Simulation summary

* F⁻ production by DEA to gas-phase CHFClBr with CHClBr as the neutral fragment: r²SCAN-D4//ωB97X-D3(BJ) (remark: not checked against measurements) reaction threshold energy from thermochemistry at 0 K 1.19 eV